{"formula": "adsorbed AlCl3 on RhAl(110) (mixed Al/Rh termination, CH2CHCH2 precoverage 3.0 nm⁻²)", "case": "A = 1.01 nm²", "xc": "rev-vdW-DF2", "remark": "this method missed its lab check on clean surfaces", "energy of adsorption (negative = exothermic) [eV]": -2.30}
{"formula": "(110) surface of molybdenum, initially bare, with 4.8 chlorine atoms added per square nanometer", "case": "recoil ejection of Cl from the surface, Cl recoil perpendicular to and away from the surface, site 0.01 Å below the outermost atom, 3 Cl–Mo surface bonds, cell area 0.84 nm², 0 K", "xc": "r2SCAN molecular dynamics", "remark": "this method missed its lab check on differences between elements' cohesive energies; the fragment may still share charge with the slab where its flight was stopped", "recoil energy threshold [eV]": 4.60, "ratio of threshold recoil energy to frozen-atom removal energy": 1.03}
{"formula": "a single P adatom on W(211)", "xc": "DFT-PBEsol", "nearest-neighbor W distance at the lowest-energy site [angstrom]": 2.48, "adatom z coordinate at its ground-state site, with the clean surface's topmost atom at z = 0 [angstrom]": 1.00, "Bader charge at the preferred adsorption site [e]": -0.79, "adatom local spin magnetic moment, magnitude, by Hirshfeld analysis at the energetically most favourable site [Bohr magnetons]": 0.00}
{"formula": "perovskite BaTiO3 with 3 Nd for Ba and 3 Al for Ti in 8 formula units", "case": "one quasi-random cell, stress-free, space group P1, pseudocubic axes a ≤ b ≤ c", "xc": "DFT (LDA)", "remark": "the same calculation in r2SCAN+rVV10 missed its lab check; the cell is polar, so this may be a frozen ferroelectric's response", "soft phonon frequency for polarization along a [1/cm]": 156, "soft-mode frequency ωs in the b direction [1/cm]": 74, "frequency of the soft mode polarized along c [1/cm]": 65, "fractional soft-mode contribution to ε_ion along a": 0.16, "fraction of the b-axis ionic permittivity due to the soft mode": 0.34, "soft-mode share of the c-axis lattice permittivity": 0.19}
{"formula": "reaction Rh(cod)(Cp)* → Rh(cyclo[CH2CH2CHCHCH2CHCHCH])(Cp)* + H* on Rh(211) precovered with 7.9 NH per nm²", "case": "1.78 nm² cell, cod: 1,5-cyclooctadiene", "xc": "harmonic transition-state theory on rev-vdW-DF2", "remark": "this method missed its lab check on clean surfaces' barriers; any barrier to entering the layer is left out; may be too fast, as any rise to the separated fragments isn't counted", "log10(sr) at 300 °C, with sr the reactive sticking coefficient without blocking by the layer": -6.7}
{"formula": "C", "sg": "Fd-3m", "case": "Se on C's site, net spin 0 μB at charge 0 and 1 μB at charge -1, in a metastable form at charge 0", "xc": "DD-r2SCAN", "configuration-coordinate difference ΔQ between the q = 0 and q = -1 equilibrium geometries [amu^½ Å]": 0.73, "largest atom displacement on changing charge state, 0/-1 [angstrom]": 0.08}
{"formula": "amorphous InGaZn4O7 capped with amorphous Al2O3", "case": "O atom (bonded to 3 Al at 1.76 to 1.83 Å; 3.4 Å from the defect's centre; 4.1 Å into the amorphous Al2O3 from the interface) at an O vacancy with 2 N in place of 2 O beside it (charge 0; 0.7 Å into the amorphous Al2O3 from the interface) in a stack", "xc": "HSE06 ΔSCF", "remark": "atoms' shifts narrowly missed their lab check; one small model of the interface; includes a wider rearrangement of the stack; atoms move off their sites", "EB − ⟨EB⟩ for O 1s (average taken inside the amorphous Al2O3 without the defect) [eV]": -0.40}
{"formula": "complex of Sn(N(CH3)2)3(HCOO) with HN(CH3)2 formed in the gas-phase protolysis of Sn(N(CH3)2)4 by HCOOH", "case": "S = 0", "xc": "ωB97X-D3(BJ)", "d(H–N) for the bond formed by the reaction [angstrom]": 1.02, "H-N Mayer bond order (bond formed by the reaction)": 0.94}
{"formula": "amorphous In-Zn oxide (In:Zn = 5:1)", "case": "O atom (bonded to 4 In; 2.62 Å from the defect) at an O vacancy holding two H (charge 0; as two H on metals; the missing O was bonded to 2 In and 1 Zn; nearest metals Zn at 1.9 Å, In at 2.2 Å, In at 2.4 Å, Zn at 3.2 Å and In at 3.4 Å)", "xc": "HSE06 on r2SCAN geometries", "remark": "such values missed their lab check; a learned potential made the glass; the structure isn't a minimum in HSE06", "¹⁷O C_Q [MHz]": 3.36}
{"formula": "Si2H6 bound to hydroxylated monoclinic HfO2(001), areal density of bridging OH 7.6/nm²", "case": "0.95 intact molecules per nm²", "xc": "rev-vdW-DF2//r2SCAN+rVV10", "remark": "not checked against measurements", "adsorption energy, defined as E(adsorbate/surface) − E(surface) − E(free adsorbate) [eV]": -0.41}
{"formula": "the gas-phase dissociative electron attachment e⁻ + Cu(dmae)2 → Cu(dmae) + dmae⁻", "case": "dmae: 2-dimethylaminoethoxo", "xc": "ωB97M-V//ωB97X-D3(BJ)", "remark": "not checked against measurements", "thermochemical threshold at 0 K [eV]": 1.91}
{"formula": "HfZrO4", "sg": "Pc, no. 7", "case": "(V_{O} + La_{Hf}) complex, polar orthorhombic phase, alternating Hf/Zr (001) layers, charge state +1, O site coordinated by 2 Hf (2.04–2.13 Å) and 1 Zr (2.17 Å)", "xc": "DFT (r2SCAN)", "remark": "such values missed their lab check, which had only other elements", "Zr 3d XPS binding energy shift from the pristine host (initial-state approximation, one atom 3.1 Å away from the defect center) [eV]": 0.13, "Zr 3d XPS binding energy shift from the pristine host (initial-state approximation, one atom 3.9 Å away from the defect center) [eV]": 0.31, "Zr 3d XPS binding energy shift from the pristine host (initial-state approximation, one atom 5.3 Å away from the defect center) [eV]": 0.43}
{"formula": "amorphous indium-gallium oxide (1:2 In:Ga)", "case": "Ga atom (neighbours O at 1.84, 1.86 and 1.88 Å; H at 1.59 Å; nearest metal Ga at 2.97 Å; 1.59 Å from the defect) at an O vacancy holding one H (charge +1; as H on metal; the missing O was bonded to 3 Ga; nearest metals Ga at 1.9 Å, Ga at 1.9 Å, Ga at 2.6 Å, In at 3.2 Å and Ga at 3.3 Å)", "xc": "DFT (r2SCAN)", "remark": "such values missed their lab check; a learned potential made the glass", "⁷¹Ga C_Q [MHz]": -17.7, "quadrupolar asymmetry parameter ηQ": 0.77}
{"formula": "Si/Ti-terminated TiSi(210) with one Ti atom 0.4 Å below the surface replaced by Sc", "case": "b shortest, a longest axis (b < c < a)", "xc": "BEEF-vdW on rescaled rev-vdW-DF2 geometries", "remark": "the same calculation in rev-vdW-DF2 missed its lab check on pure metals", "substitution energy of Sc for Ti relative to bulk Sc and bulk Ti [eV]": -0.25, "solute segregation energy (zero at the corresponding site 5.1 Å deep, negative where this site is more stable) [eV]": -0.49}
{"formula": "CH3CH(CH3)OH* → CH3C(CH3)OH* + H* on Ru(0001) precovered with 11.8 F/nm²", "case": "supercell area of 1.02 nm²", "xc": "r2SCAN+rVV10//rev-vdW-DF2", "remark": "the same calculation in rev-vdW-DF2 missed its lab check on clean surfaces' barriers; the barrier may be too high, as the path starts above the reactants' lowest state; the barrier may be too low, as DFT didn't follow the whole path", "activation energy from the adsorbed reactant [eV]": 1.25}
{"formula": "WS2", "sg": "P63/mmc", "case": "2H polytype, in shear on (0001) along [1-100], other stresses relaxed", "xc": "r2SCAN+rVV10", "minimum eigenvalue of the acoustic tensor at 5.2% shear strain [GPa]": 0.8}